Simulation summary

compound, space group, system, functional, result
AgAuAl2O4(11-20) surface, "P-6m2, No. 187", 7.2-Å-thick slab, mBEEF, VBM depth below vacuum 4.5 eV
Ga4Al4NP7, "Cm, No. 8", "neutral P monovacancy (site 3 of 7), 32 atoms per supercell", HSE, calculated highest occupied to lowest unoccupied eigenvalue gap 0.000 eV